Calculated properties

r2SCAN + SOC run on BiAs2S4 (P1, #1), free carriers (electrons) (remark: The undoped crystal's own electrons and holes change the coefficient by 10 μV/K or more up to 10¹⁸ per cm³ at 900 K, and the second set's often at heavier doping and lower temperature too. Those values hang on the gap, and on giving electrons and holes the same relaxation time. r2SCAN usually makes a gap too narrow. HSE06 gives these bands a gap of 1.36 eV) finished: Seebeck coefficient at 600 K (doping 1e+18 per cm³) = -632 μV/K, Seebeck coefficient at 600 K (doping 1e+19 per cm³) = -434 μV/K, Seebeck coefficient at 600 K (doping 1e+20 per cm³) = -241 μV/K, Seebeck coefficient at 600 K (doping 1e+21 per cm³) = -80 μV/K